A Hf-on-Ta substitution (HfTa) in Cr2WTa (space group P4/mmm, No. 123) (dopant: Hf, 25%) was studied in r²SCAN, where its unit-cell parameter a equals 4.319 Å, its lattice parameter c equals 3.054 Å, its average distance from the dopant site to its 8 nearest neighbors equals 2.667 Å and its atomic volume change ΔΩ/Ω0 equals 1.004 %.

A Ca-on-Y substitution (CaY) in CrB-type yttrium monosilicide (1/16 substitution) was studied in r²SCAN, where its unit-cell parameter a equals 4.296 Å, its cell parameter along the b axis equals 10.57 Å, its lattice parameter c equals 3.841 Å, its average distance from the dopant site to its 7 nearest neighbors equals 3.045 Å and its atomic volume change ΔΩ/Ω0 equals 0.398 %.